Calculations on VCoB3 (No. 63) (relaxed using the r2SCAN functional, c the shortest axis and b the longest) with DFT-HSE06 yield a Sharvin conductance per unit area through the (001) plane of 0.638 ×10¹⁵ S/m², a Sharvin conductance per unit area through the (100) plane of 0.634 ×10¹⁵ S/m², a Sharvin conductance per unit area through the (010) plane of 0.318 ×10¹⁵ S/m², a Sharvin conductance per unit area through the (110) plane of 0.627 ×10¹⁵ S/m², a Sharvin conductance per unit area through the (101) plane of 0.611 ×10¹⁵ S/m² and a Sharvin conductance per unit area through the (011) plane of 0.632 ×10¹⁵ S/m².

With DFT-r2SCAN, we obtain for an O atom (bonded to 1 Ga and 3 Zn; 2.85 Å from the defect) at an O vacancy (charge 0; the missing O was bonded to 1 In, 1 Ga and 1 Zn; nearest metals Ga at 1.6 Å, Zn at 1.8 Å, In at 2.0 Å, Zn at 3.4 Å and Ga at 3.5 Å) in amorphous In-Ga-Zn oxide (In:Ga:Zn = 1:2:1) (remark: such values missed their lab check; a learned potential made the glass) a C_Q(¹⁷O) of -1.13 MHz and a quadrupole asymmetry parameter η of 0.07.

With r²SCAN-D4//ωB97X-D3(BJ), we obtain for the gas-phase electron-impact dissociative ionization e + Ru(CO)2(N2) → Ru(CO)(N2)⁺ + CO + 2e (remark: not checked against measurements) a thermochemical threshold at 0 K of 9.77 eV.

Calculations on an O vacancy with added N near the interface of orthorhombic Hf0.5Zr0.5O2(100) on amorphous SiO2 (at a depth of 0.3 Å in orthorhombic Hf0.5Zr0.5O2, measured from interface 1) with DFT-HSE06 (remark: one site in one model; includes a wider rearrangement of the stack; not checked against measurements) yield an energy gain on capture of a free N atom (positive if bound) without change of the charge state +2 of 1.70 eV and an energy gain on capture of a free N atom (positive if bound) without change of the charge state +1 of 4.25 eV.

With optB88-vdW//r²SCAN+rVV10, we obtain for the reaction O-H* + MoCl5 → O-MoCl4* + HCl at a full inhibitor layer of ethanol (bound by EtOH + OH* → C2H5O* + H2O; 5.4 per nm²) on non-crystalline Al2O3 with 7.2 surface OH groups per square nanometer (cell footprint 1.11 nm²) (remark: not checked against measurements; from a constrained structure, not a true saddle; one patch of a glass that a learned potential made; the slab has a lower form) an energy of the transition state with respect to the separated reactants of 0.88 eV, a reaction barrier from the adsorbed state of 2.02 eV and a ΔE‡ shift of the TS level by the inhibitor (inhibited − uninhibited, best site on each) of 2.11 eV.

With RPBE//rev-vdW-DF2, we obtain for CHCHCHCO adsorbed on the Ru(0001) surface (remark: the same calculation in rev-vdW-DF2 missed its lab check) a formation energy relative to CH4(g), H2O(g) and H2(g) of 5.20 eV.

With transition-state theory on r²SCAN+rVV10, we obtain for the reaction HfCl4 → HfCl3* + Cl* at a full inhibitor layer of ethanol (bound by EtOH → C2H5O* + ½ H2; 6.7 per nm²) on bare W(110) surface (supercell area 1.48 nm², p_gas = 10 Pa) (remark: not checked against measurements; a product has no bond to the surface, and might desorb; from a constrained structure, not a true saddle; includes a rearrangement of the surface; the inhibitors move aside, over an unknown barrier; the top may be a constrained point on the way into the layer; with estimated vibrations) a log10 of the net rate per site in s⁻¹ at 150 °C, ignoring competing reactions of -9.6, a log10 of the net rate per site in s⁻¹ at 250 °C, ignoring competing reactions of -7.9 and a log10 of the net rate per site in s⁻¹ at 350 °C, ignoring competing reactions of -6.7.

Calculations on Mo(CO)6 adsorbed on a full inhibitor layer of methanethiol (bound by MeSH → CH3S* + ½ H2; 7.8 per nm²), less one molecule per cell, on bare Mo(110) surface (cell footprint 1.54 nm²) with transition-state theory on optB88-vdW//r²SCAN+rVV10 (remark: not checked against measurements; with estimated vibrations) yield an Arrhenius E_a for molecular desorption at 250 °C of 0.49 eV, a log10 k_des (k_des in s⁻¹) for desorption of the intact molecule at 150 °C of 10.5, a log10 k_des (k_des in s⁻¹) for desorption of the intact molecule at 250 °C of 11.7 and a log10 k_des (k_des in s⁻¹) for desorption of the intact molecule at 350 °C of 12.4.